DFT results

Within transition-state theory with Eckart tunneling on r²SCAN-D4//ωB97X-D3(BJ), the gas-phase reaction Hf(CH3O)3Cp + Si(OH)(CH3)(OSiH3)2 → Hf(OSi(CH3)(OSiH3)2)(CH3O)2Cp + CH3OH (second reactant: a molecular model of a silanol beside a methyl; surface modeled: a low-k organosilicate) (remark: not checked against measurements; overstated, as the saddle lies below the reactants) is found to have a log10 of the rate constant in cm³ molecule⁻¹ s⁻¹ (100 °C, high-pressure limit) of -12.9, a log10 of the rate constant in cm³ molecule⁻¹ s⁻¹ (200 °C, high-pressure limit) of -14.1, a log10 of the rate constant in cm³ molecule⁻¹ s⁻¹ (300 °C, high-pressure limit) of -14.9 and a log10 of the rate constant in cm³ molecule⁻¹ s⁻¹ (400 °C, high-pressure limit) of -15.4.

Within HSE06 on r²SCAN geometries, a Ga atom (neighbours O at 1.81, 1.88, 1.90 and 1.90 Å; nearest metal Ga at 3.08 Å; 2.2 Å from the defect) at interstitial H (charge 0; as H on metal; nearest metals Zn at 1.7 Å, Ga at 2.2 Å, Ga at 2.7 Å, In at 2.9 Å and Zn at 3.2 Å) in a-InGaZnO4 obtained at a quenching rate of 3 K ps⁻¹ (remark: a learned potential made the glass; this form is never the stable one in HSE06) is found to have a net s spin on the atom (in its PAW sphere) of -0.004 electrons, a net p spin on the atom (in its PAW sphere) of -0.005 electrons and a net d spin on the atom (in its PAW sphere) of 0.003 electrons.

Within DFT-LDA, w-GaN ((0001) thin film, in-plane biaxial strain +1%, homogeneous ferroelectric switching along the path through the planar h-BN-like configuration) (remark: the same calculation in r2SCAN+rVV10 missed its lab check; real films switch at far lower fields) is found to have an intrinsic coercive field from the path's steepest slope (forward) of 43.7 MV/cm and an intrinsic coercive field from the path's steepest slope (backward) of 43.6 MV/cm.

a free-standing (111) film of 8 cation layers cut from polar orthorhombic (Pca21) ZrO2 (polar axis c, with 1 × (F⁻ added on the positive face and O replaced by F on the negative face) per 46 Å² cell) was studied in r²SCAN+rVV10 (remark: not checked against measurements), where its polar displacement in the film's middle as a share of the bulk's (along the bulk's direction) equals 103 %, its polar displacement of the cations relative to the anions in the film's middle (in-plane magnitude) equals 0.236 Å and its polar displacement of the cations relative to the anions in the film's middle (toward the positive face) equals 0.181 Å.

Within r²SCAN-D4/SMD//B3LYP-D4, the aqueous cleavage of the Si-O bond of Si(OH)2-O in the ring Si(OH)2O(SiH2O) (a cluster model of strained SiO2) by HF with H3O⁺ (reactants plus 3 explicit H2O, preformed etchant complex conc. 1 M, associative mechanism) (remark: this method missed its lab check; in ωB97M-V/SMD it lies below a neighboring minimum, so is no barrier from that side) is found to have a Gibbs energy of the second transition state relative to the separated reactants (Si-O breaks and H transfer, 25 °C) of -22.9 kJ/mol.

A C atom (bonded to H, C and N; one of 2 alike) of intact adsorbed 1,3-dimethylimidazol-2-ylidene on Si0.5Ge0.5(100)-(2×1), with one H on each dimer atom (coverage 0.82 per nm²) was studied in r²SCAN ΔSCF on r²SCAN+rVV10 geometries (remark: not checked against measurements; one random arrangement of the alloy; at best metastable, as a reacted form is lower; a bond of the surface opens), where its initial-state part of the C 1s shift (relative to C bonded to H, C and N in gaseous IMe) equals 2.37 eV.

Within PBEsol ΔSCF on HSE06 geometries, an O atom (bonded to 1 H at 0.98 Å, 1 Ga at 1.85 Å and 1 In at 2.29 Å; bonded to the added H; 2.0 Å into the amorphous InGaZnO4 from the interface) at an O vacancy with added H (charge +3; 1.2 Å into the amorphous InGaZnO4 from the interface) in a stack of non-crystalline SiO2 layer over a non-crystalline InGaZnO4 underlayer (remark: atoms' shifts narrowly missed their lab check; one small model of the interface; includes a wider rearrangement of the stack; atoms move off their sites; the passivant doesn't stay bonded at the defect) is found to have a core-level O 1s binding-energy shift (relative to the mean line inside the amorphous InGaZnO4 without the defect) of 1.55 eV, an initial-state part of the O 1s shift (relative to the mean line inside the amorphous InGaZnO4 without the defect) of 0.69 eV and a final-state (screening) part of the O 1s shift (relative to the mean line inside the amorphous InGaZnO4 without the defect) of 0.86 eV.

gaseous [InI3]2 (name: indium triiodide dimer) was studied in B2GP-PLYP-D3(BJ)//ωB97X-D3(BJ) (remark: not checked against measurements), where its vertical ionization energy equals 8.99 eV, its adiabatic ionization energy (the cation is rearranged) equals 8.32 eV and its adiabatic electron affinity equals 2.65 eV.

Within transition-state theory on RPBE//r²SCAN+rVV10, the reaction H* + H* → H2(g) (recombinative desorption) at neighbouring atoms of two dimers in one row (Si-H and Si-H) on otherwise clean Si(001)-2×1 (2.36 nm² cell) (remark: r2SCAN+rVV10 missed its lab check on barriers; a bare dimer is flat rather than buckled in some state; the reference surface relaxed to a lower form) is found to have a log10 of the rate constant of crossing the barrier in s⁻¹ (400 °C) of -1.1, a log10 of the rate constant of crossing the barrier in s⁻¹ (600 °C) of 2.4, a log10 of the rate constant of crossing the barrier in s⁻¹ (800 °C) of 4.6 and a log10 of the rate constant of crossing the barrier in s⁻¹ (1000 °C) of 6.1.

As substituting for N in β-Si3N4 (3-fold Si-coordinated N site, mean distance 1.74 Å, total magnetic moment 1 μB for q = -1 and 0 μB for q = -2, metastable configuration for q = -1) was studied in r2SCAN meta-GGA (remark: one charge is never the lowest (negative U); this method missed its lab check), where its transition level above valence band (-1/-2) equals 3.01 eV and its transition level below conduction band (-1/-2) equals 1.98 eV.

The reaction HBr(g) → Br(surface) + 1/2 H2(g) on bare Au(100) following bromine adsorption, 5.9 × 10¹⁴ cm⁻² Br added (periodic surface cell, 1.34 nm² in area) was studied in r²SCAN+rVV10 (remark: this method missed its lab check), where its mean reaction energy (from zero up to this coverage) equals -0.95 eV.

Within HSE06 hybrid DFT, neighbouring In_B + V_N pair in unsupported monolayer h-BN (remark: such sites, shapes and spins missed their lab check) is found to have a net spin moment (charge -1) of 0.0 μB, a distance from the In atom to its nearest neighbour, N (charge -1) of 2.18 Å and a Bader charge of the In atom (charge -1) of 0.63 e.

the ligand-exchange equilibrium [Ga(H2O)6]³⁺ + C6H4NO2⁻ ⇄ [Ga(C6H4NO2)(H2O)4]²⁺ + 2 H2O in aqueous medium (ligand, in any protonation state: picolinate) was studied in ωB97M-V/SMD//B3LYP-D4 with 12 explicit outer waters plus a DLPNO-CCSD(T) correction found without them (remark: the same calculation in ωB97M-V/SMD missed its lab check; the method's mean absolute error on like measurements is 2.3 log units), where its log10 of the binding constant at 25 °C equals 8.5.

Within ωB97M-V//ωB97X-D3(BJ), the gas-phase ion-pair formation e⁻ + Ru(CO)3(OH2) → Ru(CO)2(OH2)⁻ + CO⁺ + e⁻ (remark: not checked against measurements) is found to have a thermochemical threshold energy at 0 K of 15.02 eV.

Within rev-vdW-DF2//r²SCAN+rVV10, the reaction OH(surface) + 1/2 Cl2(g) → Cl(surface) + 1/2 O2(g) + 1/2 H2(g) on hydroxylated α-Al2O3(0001) with 15.3 × 10¹⁴ bridging OH cm⁻², after replacing 0.7 × 10¹⁴ OH cm⁻² by Cl (periodic surface cell, 1.37 nm² in area) (remark: not checked against measurements) is found to have a mean reaction energy (from zero up to this coverage) of 1.88 eV.

the Σ3 (55-1)/(117)[1-10] asymmetric tilt grain boundary in rock-salt ZrN was studied in r2SCAN meta-GGA (remark: not checked against measurements; may include another fault beside the boundary; a lower structure may exist), where its grain boundary energy equals 1.467 J/m² and its excess volume per area equals 0.56 Å.